amorphous InGaZnO4 of low density (5.24 g/cm³), O atom (bonded to 3 In; 3.99 Å from the defect) at interstitial H (charge +1; as a hydroxyl; nearest metals In at 2.8 Å, Zn at 2.9 Å, In at 3.0 Å, Zn at 3.0 Å and In at 3.1 Å) | DFT-r2SCAN (remark: not checked against measurements; a learned potential made the glass; includes a lasting rearrangement of the glass; without the cell's charged background, about 0.2 eV higher per unit of positive charge; with the core hole its sign may differ) | initial-state O 1s core-level shift (CLS) from the mean O binding energy in the defect-free film -0.13 eV | defect-induced initial-state shift in the O 1s binding energy of the same atom -0.13 eV